DFT results

r2SCAN+rVV10 gives the band of the O-H stretch of OH bonded to Si (one mode per cell) at the reacting site after the step O-SiMe3* + BCl3 → O-BCl2* + SiMe3Cl (earlier: SiMe3(NMe2) binds at O-H and loses NMe2 as HNMe2) on α-cristobalite SiO2(101) with 4.9 single silanols per nm² (1.6 nm² cell) (remark: not checked against measurements; the product may have lower forms) an infrared intensity (per cell, field normal to the surface) of 9.0 km/mol.